Relaxed structures from a DFT study of SiH3 adsorbed on Ni-terminated δ-Ni2Si(100) (axes b < a < c) precovered with 13.4 Si per nm²

They can include metastable forms and reference structures, such as a clean host or a free molecule. Learned potentials proposed many of the starting structures, and made any amorphous part.

A slab (H3Ni48Si39), relaxed in rev-vdW-DF2 with the first 32 atoms held:
90
Lattice="10.2355 0 0 -0.551 10.2207 0 0 0 25" pbc="T T F"
Ni 0.311 1.679 6
Ni 7.85 4.234 6
Ni 5.154 6.789 6
Ni 2.457 9.344 6
Ni 4.737 0.949 6.646
Ni 2.041 3.504 6.646
Ni 9.58 6.059 6.646
Ni 6.883 8.614 6.646
Si 9.008 0.055 6.872
Si 6.311 2.61 6.872
Si 3.615 5.165 6.872
Si 0.918 7.72 6.872
Si 2.542 1.332 7.232
Si -0.155 3.887 7.232
Si 7.384 6.443 7.232
Si 4.687 8.998 7.232
Ni 8.507 2.226 7.459
Ni 5.81 4.782 7.459
Ni 3.114 7.337 7.459
Ni 0.417 9.892 7.459
Ni 6.777 0.401 8.104
Ni 4.081 2.956 8.104
Ni 1.384 5.511 8.104
Ni 8.923 8.067 8.104
Ni 0.762 2.154 8.508
Ni 8.3 4.709 8.508
Ni 5.604 7.264 8.508
Ni 2.907 9.819 8.508
Ni 9.268 0.329 9.154
Ni 6.571 2.884 9.154
Ni 3.874 5.439 9.154
Ni 1.178 7.994 9.154
Si 5.005 1.227 9.307
Si 2.299 3.784 9.294
Si 9.844 6.336 9.315
Si 7.144 8.894 9.292
Si 8.764 2.509 9.696
Si 6.086 5.053 9.688
Si 3.384 7.597 9.732
Si 0.658 10.184 9.713
Ni 2.809 1.618 9.886
Ni 0.091 4.155 9.932
Ni 7.646 6.715 9.916
Ni 4.949 9.276 9.911
Ni 7.295 0.902 10.649
Ni 1.849 5.966 10.588
Ni 9.365 8.597 10.64
Ni 4.582 3.49 10.679
Ni 2.397 9.322 11.003
Ni 5.108 6.637 11.126
Ni 0.159 1.597 11.152
Ni 7.736 4.111 11.194
Ni 4.66 0.912 11.566
Ni 2.03 3.433 11.556
Ni 9.503 6.026 11.592
Ni 6.848 8.587 11.551
Si 0.835 7.635 11.895
Si 6.237 2.51 11.982
Si 3.535 5.075 12.043
Si 2.437 1.246 12.099
Si 7.296 6.394 12.142
Si 4.626 8.928 12.146
Si 8.381 10.193 12.118
Si -0.188 3.819 12.175
Ni 3.038 7.352 12.417
Ni 0.445 9.79 12.573
Ni 8.517 2.199 12.84
Ni 5.745 4.779 12.839
Ni 6.641 0.32 13.047
Ni 1.336 5.411 13.034
Ni 3.927 2.728 13.209
Ni 8.758 7.996 13.228
Si 7.836 4.253 13.717
Si 4.916 6.712 13.805
Si 0.224 1.458 13.858
Si 6.642 8.443 14.039
Si 2.16 9.028 14.042
Si 4.46 0.582 14.055
Si 1.859 3.301 14.056
Si 9.51 5.984 14.092
Si 7.196 1.915 14.69
Si 2.684 6.764 14.688
Si 5.437 3.512 14.752
Si -0.256 9.373 14.795
Si 1.114 5.154 15.469
Si 5.769 10.137 15.528
Si 5.216 4.502 16.878
H 5.932 5.817 16.89
H 3.784 4.719 17.244
H 5.848 3.597 17.887

A slab (H3Ni48Si39), relaxed in rev-vdW-DF2 with the first 32 atoms held:
90
Lattice="10.2355 0 0 -0.551 10.2207 0 0 0 25" pbc="T T F"
Ni 0.311 1.679 6
Ni 7.85 4.234 6
Ni 5.154 6.789 6
Ni 2.457 9.344 6
Ni 4.737 0.949 6.646
Ni 2.041 3.504 6.646
Ni 9.58 6.059 6.646
Ni 6.883 8.614 6.646
Si 9.008 0.055 6.872
Si 6.311 2.61 6.872
Si 3.615 5.165 6.872
Si 0.918 7.72 6.872
Si 2.542 1.332 7.232
Si -0.155 3.887 7.232
Si 7.384 6.443 7.232
Si 4.687 8.998 7.232
Ni 8.507 2.226 7.459
Ni 5.81 4.782 7.459
Ni 3.114 7.337 7.459
Ni 0.417 9.892 7.459
Ni 6.777 0.401 8.104
Ni 4.081 2.956 8.104
Ni 1.384 5.511 8.104
Ni 8.923 8.067 8.104
Ni 0.762 2.154 8.508
Ni 8.3 4.709 8.508
Ni 5.604 7.264 8.508
Ni 2.907 9.819 8.508
Ni 9.268 0.329 9.154
Ni 6.571 2.884 9.154
Ni 3.874 5.439 9.154
Ni 1.178 7.994 9.154
Si 5.002 1.226 9.315
Si 2.302 3.784 9.292
Si 9.847 6.337 9.307
Si 7.141 8.894 9.294
Si 8.777 2.486 9.732
Si 6.051 5.074 9.713
Si 3.37 7.619 9.696
Si 0.693 10.164 9.688
Ni 2.804 1.605 9.916
Ni 0.107 4.166 9.911
Ni 7.651 6.728 9.887
Ni 4.933 9.265 9.932
Ni 7.242 0.856 10.588
Ni 4.522 3.486 10.64
Ni 1.902 6.013 10.649
Ni 9.424 8.601 10.679
Ni 7.791 4.211 11.003
Ni 0.266 1.527 11.125
Ni 5.001 6.707 11.152
Ni 2.342 9.221 11.194
Ni 4.661 0.916 11.592
Ni 2.005 3.477 11.551
Ni 9.502 6.022 11.566
Ni 6.872 8.543 11.556
Si 6.228 2.525 11.895
Si 0.844 7.621 11.982
Si 8.377 10.185 12.043
Si 2.453 1.284 12.142
Si 10.019 3.817 12.146
Si 3.539 5.083 12.118
Si 7.279 6.356 12.099
Si 4.654 8.929 12.175
Ni 8.431 2.242 12.418
Ni 5.838 4.679 12.574
Ni 3.124 7.31 12.84
Ni 0.352 9.89 12.839
Ni 6.73 0.301 13.034
Ni 1.248 5.431 13.046
Ni 3.916 2.886 13.228
Ni 8.769 7.838 13.209
Si 2.442 9.363 13.717
Si 0.074 1.602 13.805
Si 5.066 6.568 13.858
Si 1.8 3.333 14.039
Si 7.554 3.917 14.042
Si 4.667 0.873 14.092
Si 9.302 5.692 14.055
Si 6.701 8.411 14.056
Si 8.077 1.653 14.688
Si 1.803 7.025 14.69
Si 5.138 4.263 14.795
Si 0.044 8.622 14.752
Si 6.507 0.043 15.469
Si 0.927 5.026 15.528
H 1.063 0.725 16.876
Si -0.179 9.617 16.876
H 8.624 9.809 17.248
H 0.476 8.728 17.884
